Within SevenNet-0 (machine-learned potential), v_{H}^0 (next to 6 H, 3 Hf and 1 Zr) in ordered Hf0.5Zr0.5H2 (Imma, #74) (pure-element reservoirs, 24-atom supercell) is found to have an E_form of 0.8 eV.
Cl_{S} (site 2 of 3) in ordered Zr0.5Ti0.5S1.5Se0.5 (P3m1, #156) (1 of 12 replaced) was studied in PET-MAD-S 1.6 (machine-learned potential) (remark: doubtful: it includes the strain energy of another functional's geometry), where its energy of substitution equals -0.7 eV.
Within DFT (PBE), a (010) film of PbGeO4 (about 10 Å thick ({110} on the underlying tetragonal axes), with Se for the outermost O) is found to have a DOS near E_F (about ±0.2 eV) of 0.328 states/eV per atom.
Within HSE06 hybrid DFT, Va_{O}^0 (site 8 of 8) in VTi2HfO8 (Pm, #6) (24-atom simulation cell) (remark: doubtful) is found to have a computed widest band gap in the vicinity of the Fermi level of 1.633 eV.